We ran r2SCAN meta-GGA on K2Zn(SeO3)2 (R-3m) (at 300 K) and found that its frequency at which the normalised accumulated lattice thermal conductivity for 100 nm crystallites reaches 50% is 74 cm-1 and its frequency at which the normalised accumulated lattice thermal conductivity for 100 nm crystallites reaches 90% is 214 cm-1.

When GaSr2GeN (P21/m) (calculated at 300 K) is calculated with r2SCAN meta-GGA, the frequency at which the normalised accumulated lattice thermal conductivity for 100 nm crystallites reaches 50% is 66 cm-1 and the frequency at which the normalised accumulated lattice thermal conductivity for 100 nm crystallites reaches 90% is 120 cm-1.

When Bi2Te3 (P-3m1) (at 300 K) is calculated with r2SCAN+rVV10, the frequency at which the normalised accumulated lattice thermal conductivity for 100 nm crystallites reaches 50% is 32 cm-1 and the frequency at which the normalised accumulated lattice thermal conductivity for 100 nm crystallites reaches 90% is 102 cm-1.

When VGa3O7 (R3m) (calculated at 300 K) is calculated with r2SCAN meta-GGA, the frequency at which the normalised accumulated lattice thermal conductivity for 100 nm crystallites reaches 50% is 84 cm-1 and the frequency at which the normalised accumulated lattice thermal conductivity for 100 nm crystallites reaches 90% is 258 cm-1.

We ran r2SCAN meta-GGA on SrGa2S4 (I422) (at 600 K) and found that its frequency at which the normalised accumulated lattice thermal conductivity for 100 nm crystallites reaches 50% is 81 cm-1 and its frequency at which the normalised accumulated lattice thermal conductivity for 100 nm crystallites reaches 90% is 163 cm-1.

When Be2ZnTe3 (Cc) (calculated at 300 K) is calculated with r2SCAN meta-GGA, the frequency at which the normalised accumulated lattice thermal conductivity for 100 nm crystallites reaches 50% is 66 cm-1 and the frequency at which the normalised accumulated lattice thermal conductivity for 100 nm crystallites reaches 90% is 126 cm-1.

We ran r2SCAN meta-GGA on MgVO5As (P212121) (calculated at 600 K) and found that its frequency at which the normalised accumulated lattice thermal conductivity for 100 nm crystallites reaches 50% is 77 cm-1 and its frequency at which the normalised accumulated lattice thermal conductivity for 100 nm crystallites reaches 90% is 382 cm-1.

When SrLa2Se4 (I-42d) (at 600 K) is calculated with r2SCAN+rVV10, the frequency at which the normalised accumulated lattice thermal conductivity for 100 nm crystallites reaches 50% is 52 cm-1 and the frequency at which the normalised accumulated lattice thermal conductivity for 100 nm crystallites reaches 90% is 135 cm-1.

We ran r2SCAN+rVV10 on Ga2CaTe4 (Cccm) (calculated at 600 K) and found that its frequency at which the normalised accumulated lattice thermal conductivity for 100 nm crystallites reaches 50% is 38 cm-1 and its frequency at which the normalised accumulated lattice thermal conductivity for 100 nm crystallites reaches 90% is 100 cm-1.

When SrZnCoF6 (P-31c) (at 300 K) is calculated with r2SCAN+U, the frequency at which the normalised accumulated lattice thermal conductivity for 100 nm crystallites reaches 50% is 58 cm-1 and the frequency at which the normalised accumulated lattice thermal conductivity for 100 nm crystallites reaches 90% is 147 cm-1.

We ran r2SCAN+rVV10 on In2Se2S (C2/m) (at 300 K) and found that its frequency at which the normalised accumulated lattice thermal conductivity for 100 nm crystallites reaches 50% is 40 cm-1 and its frequency at which the normalised accumulated lattice thermal conductivity for 100 nm crystallites reaches 90% is 95 cm-1.

When Fe3TeO8 (P2) (calculated at 300 K) is calculated with r2SCAN+U, the frequency at which the normalised accumulated lattice thermal conductivity for 100 nm crystallites reaches 50% is 105 cm-1 and the frequency at which the normalised accumulated lattice thermal conductivity for 100 nm crystallites reaches 90% is 259 cm-1.

When CrGaPt2O8 (Cmmm) (calculated at 300 K) is calculated with r2SCAN meta-GGA, the frequency at which the normalised accumulated lattice thermal conductivity for 100 nm crystallites reaches 50% is 125 cm-1 and the frequency at which the normalised accumulated lattice thermal conductivity for 100 nm crystallites reaches 90% is 237 cm-1.

When ErVO4 (I41/amd) (at 300 K) is calculated with r2SCAN meta-GGA, the frequency at which the normalised accumulated lattice thermal conductivity for 100 nm crystallites reaches 50% is 79 cm-1 and the frequency at which the normalised accumulated lattice thermal conductivity for 100 nm crystallites reaches 90% is 300 cm-1.

When In5S5Br (Pmn21) (at 300 K) is calculated with r2SCAN meta-GGA, the frequency at which the normalised accumulated lattice thermal conductivity for 100 nm crystallites reaches 50% is 56 cm-1 and the frequency at which the normalised accumulated lattice thermal conductivity for 100 nm crystallites reaches 90% is 184 cm-1.

When BaMnP2O8 (C2/m) (calculated at 600 K) is calculated with r2SCAN+U, the frequency at which the normalised accumulated lattice thermal conductivity for 100 nm crystallites reaches 50% is 148 cm-1 and the frequency at which the normalised accumulated lattice thermal conductivity for 100 nm crystallites reaches 90% is 549 cm-1.

When Cs2Pt3S4 (Fmmm) (at 600 K) is calculated with r2SCAN+rVV10, the frequency at which the normalised accumulated lattice thermal conductivity for 100 nm crystallites reaches 50% is 71 cm-1 and the frequency at which the normalised accumulated lattice thermal conductivity for 100 nm crystallites reaches 90% is 150 cm-1.

When Al2Se3 (P3m1) (calculated at 600 K) is calculated with r2SCAN+rVV10, the frequency at which the normalised accumulated lattice thermal conductivity for 100 nm crystallites reaches 50% is 75 cm-1 and the frequency at which the normalised accumulated lattice thermal conductivity for 100 nm crystallites reaches 90% is 130 cm-1.

We ran r2SCAN meta-GGA on Na2TiO3 (C2/c) (at 600 K) and found that its frequency at which the normalised accumulated lattice thermal conductivity for 100 nm crystallites reaches 50% is 97 cm-1 and its frequency at which the normalised accumulated lattice thermal conductivity for 100 nm crystallites reaches 90% is 425 cm-1.

We ran r2SCAN meta-GGA on AlOF (Pnma) (calculated at 600 K) and found that its frequency at which the normalised accumulated lattice thermal conductivity for 100 nm crystallites reaches 50% is 133 cm-1 and its frequency at which the normalised accumulated lattice thermal conductivity for 100 nm crystallites reaches 90% is 533 cm-1.

When ErNaSe2 (R-3m) (calculated at 600 K) is calculated with r2SCAN meta-GGA, the frequency at which the normalised accumulated lattice thermal conductivity for 100 nm crystallites reaches 50% is 66 cm-1 and the frequency at which the normalised accumulated lattice thermal conductivity for 100 nm crystallites reaches 90% is 138 cm-1.

We ran r2SCAN+U on MnLaO4 (I41/amd) (calculated at 300 K) and found that its frequency at which the normalised accumulated lattice thermal conductivity for 100 nm crystallites reaches 50% is 69 cm-1 and its frequency at which the normalised accumulated lattice thermal conductivity for 100 nm crystallites reaches 90% is 173 cm-1.

When LaHO (P4/nmm) (calculated at 300 K) is calculated with r2SCAN meta-GGA, the frequency at which the normalised accumulated lattice thermal conductivity for 100 nm crystallites reaches 50% is 73 cm-1 and the frequency at which the normalised accumulated lattice thermal conductivity for 100 nm crystallites reaches 90% is 137 cm-1.

We ran r2SCAN+U on CrMnLaSr3O8 (Amm2) (calculated at 300 K) and found that its frequency at which the normalised accumulated lattice thermal conductivity for 100 nm crystallites reaches 50% is 85 cm-1 and its frequency at which the normalised accumulated lattice thermal conductivity for 100 nm crystallites reaches 90% is 343 cm-1.